First-principles data

monoclinic Ag2CoSn (#6)
functional: SevenNet-0 (machine-learned potential)
remark: doubtful: it relaxed to a cell whose proportions differ from the given one's by over 8%
bulk modulus: 71 GPa

tetragonal Mn2AgZn (#123)
functional: SevenNet-0 (machine-learned potential)
remark: doubtful: it relaxed to a cell whose proportions differ from the given one's by over 8%
bulk modulus: 75 GPa

B2 TiNi (Pm-3m)
functional: r²SCAN
bulk modulus: 172 GPa
measured: bulk modulus 140 GPa (B2)

cubic Bi (#221), under 10 GPa
functional: PET-OMAD-S (machine-learned potential)
bulk modulus: 99 GPa
measured: Bi (R-3m) at ambient pressure: bulk modulus 31.5 GPa (298 K, isothermal)

orthorhombic Sc2InGaN4 (#65)
functional: GGA-PBE
bulk modulus: 178 GPa

orthorhombic TiWO5 (#31)
functional: PET-MAD-S 1.6 (machine-learned potential)
bulk modulus: 142 GPa

GaB3As4 (P3m1)
functional: MACE-MPA-0 (machine-learned potential)
bulk modulus: 107 GPa

Cd2SSe (P3m1)
functional: SevenNet-0 (machine-learned potential)
bulk modulus: 47 GPa

hexagonal LiGa2 (#191)
functional: SevenNet-0 (machine-learned potential)
bulk modulus: 41 GPa

tetragonal SrSiN2 (#129)
functional: PET-MAD-S 1.6 (machine-learned potential)
bulk modulus: 148 GPa

orthorhombic SrPbSn2O6 (#38)
functional: MACE-MPA-0 (machine-learned potential)
bulk modulus: 123 GPa

1T-PtSe2 (P-3m1)
functional: rVV10
bulk modulus: 54 GPa

trigonal NbW3S7Se (#156)
functional: GFN1-xTB (tight binding)
bulk modulus: 59 GPa

cubic Cd3GaC (#221)
functional: GGA-PBE
bulk modulus: 57 GPa

monoclinic PdAg2Cu3Sn2 (#6)
functional: PET-OMAD-S (machine-learned potential)
bulk modulus: 116 GPa

In2NAs (P-4m2)
functional: SevenNet-l3i5 (machine-learned potential)
bulk modulus: 74 GPa

In2PAs (R3m)
functional: GGA-PBE
bulk modulus: 54 GPa

tetragonal Ba3ZrHf2O9 (#123)
functional: MACE-MPA-0 (machine-learned potential)
bulk modulus: 156 GPa

Pt2AgIn (P4/mmm)
functional: GGA-PBEsol
bulk modulus: 186 GPa

fcc Al
functional: revPBE+D3(BJ)
bulk modulus: 95 GPa
measured: bulk modulus 75 GPa (adiabatic)

cubic Li2Sr (#227)
functional: LDA
bulk modulus: 14 GPa

rock-salt BaO (#225)
functional: GGA-PBE
bulk modulus: 70 GPa
measured: bulk modulus 66.2 GPa (halite, 298 K, isothermal, K' fixed at 5.7)

antifluorite Mg2Si
functional: GGA-PBE
bulk modulus: 55 GPa
measured: bulk modulus 57 GPa

trigonal Mg6S2Se3Te (#156)
functional: PET-OMAD-S+D3(BJ) (machine-learned potential)
bulk modulus: 50 GPa